compound & symmetry & functional & bandwidth of hyperbolic dispersion [eV] & average interband dielectric loss factor ε″ over the 800–2500 nm band \\
\hline
Sr2AgGa2 & C2/m & r2SCAN meta-GGA & 0.00 & 31 \\
Ag$_{6}$CaLa$_{2}$ & P6/mmm & r2SCAN meta-GGA & 0.00 & 38 \\
Bi$_{2}$Ga$_{2}$In$_{3}$ & C2/m & r2SCAN+rVV10 & 0.00 & 65 \\
LaPdSn$_{3}$ & Pmn2$_{1}$ & r2SCAN meta-GGA & 0.07 & 37 \\
BiGaMg$_{6}$ & Amm2 & r2SCAN meta-GGA & 0.00 & 77 \\
Pt5Ag3 & Amm2 & r2SCAN meta-GGA & 0.00 & 58 \\
Hf2Zr2N3 & C2/m & r2SCAN meta-GGA & 0.00 & 35 \\
PuAu2Zn3 & P6/mmm & r2SCAN meta-GGA & 0.00 & 44 \\